crystal  system  theory  remark  ¹⁷O C_Q [MHz]  quadrupolar asymmetry
low-density a-InGaZnO4 (ρ = 5.24 g/cm³)  O atom (bonded to 1 In, 1 Ga and 1 Zn; 3.20 Å from the defect) at an O vacancy (charge +2; the missing O was bonded to 1 In, 1 Ga and 1 Zn; nearest metals In at 2.5 Å, Zn at 2.7 Å, Ga at 2.8 Å, Zn at 3.0 Å and In at 3.1 Å)  DFT-r2SCAN  such values missed their lab check; a learned potential made the glass  5.37  0.26